Ca2Pd5Cu2Ge [P4/mbm]; r2SCAN; Re(ε) at 633 nm -2.2; imaginary permittivity ε″ at 633 nm 21
CuAu2GeSe4 [I-4]; r2SCAN; Re(ε) at 633 nm 3.1; imaginary permittivity ε″ at 633 nm 5.7
Rh3Hf2 [C2/m, No. 12]; r2SCAN; Re(ε) at 633 nm 3.9; imaginary permittivity ε″ at 633 nm 22
Rh4Ge3As [Pm, No. 6]; r2SCAN; Re(ε) at 633 nm 14; imaginary permittivity ε″ at 633 nm 21
BiPdY [P63mc, No. 186]; r2SCAN; Re(ε) at 633 nm 16; imaginary permittivity ε″ at 633 nm 16
Ti4Zn2CN [P-3m1]; r2SCAN; Re(ε) at 633 nm 1.8; imaginary permittivity ε″ at 633 nm 14
ZnLa2P4 [P-4m2, No. 115]; r2SCAN; Re(ε) at 633 nm 4.7; imaginary permittivity ε″ at 633 nm 6.3
Au2La2Si3 [Cmcm, No. 63]; r2SCAN; Re(ε) at 633 nm 1.8; imaginary permittivity ε″ at 633 nm 25
Ir3CoSc2Si4 [P-4m2, No. 115]; r2SCAN; Re(ε) at 633 nm -1.3; imaginary permittivity ε″ at 633 nm 15
RhNiVNb [Pmmm, No. 47]; r2SCAN; Re(ε) at 633 nm -5.5; imaginary permittivity ε″ at 633 nm 30
InAu3La [Cmcm, No. 63]; r2SCAN; Re(ε) at 633 nm -12; imaginary permittivity ε″ at 633 nm 15
LaIrIn4 [Cmcm]; r2SCAN; Re(ε) at 633 nm -4.5; imaginary permittivity ε″ at 633 nm 20
Al2Ni [I4/mmm, No. 139]; r2SCAN; Re(ε) at 633 nm -1.4; imaginary permittivity ε″ at 633 nm 11
Ti4InN2S [P-6m2, No. 187]; r2SCAN; Re(ε) at 633 nm -1.8; imaginary permittivity ε″ at 633 nm 21
Ag2Sc [I4/mmm, No. 139]; r2SCAN; Re(ε) at 633 nm 3.8; imaginary permittivity ε″ at 633 nm 19
GaZn5Ag2 [I4mm, No. 107]; r2SCAN; Re(ε) at 633 nm -31; imaginary permittivity ε″ at 633 nm 24
PrRh2Si2 [I4/mmm]; r2SCAN; Re(ε) at 633 nm -2.2; imaginary permittivity ε″ at 633 nm 16
GaRhZr4 [I422, No. 97]; r2SCAN; Re(ε) at 633 nm -6.6; imaginary permittivity ε″ at 633 nm 18
AgPd3 [Imm2, No. 44]; r2SCAN; Re(ε) at 633 nm -8.8; imaginary permittivity ε″ at 633 nm 17
RhCoVGe [I-4m2, No. 119]; r2SCAN; Re(ε) at 633 nm 14; imaginary permittivity ε″ at 633 nm 31
Au3MgLa2Ge4 [P-4m2, No. 115]; r2SCAN; Re(ε) at 633 nm 3.5; imaginary permittivity ε″ at 633 nm 21
Zn2Ag7MgSb2 [Cmmm, No. 65]; r2SCAN; Re(ε) at 633 nm -10; imaginary permittivity ε″ at 633 nm 22
Sn2Ga6Mg [C2/m, No. 12]; r2SCAN; Re(ε) at 633 nm -43; imaginary permittivity ε″ at 633 nm 25
In2Ga7 [P-31m]; r2SCAN; Re(ε) at 633 nm -24; imaginary permittivity ε″ at 633 nm 38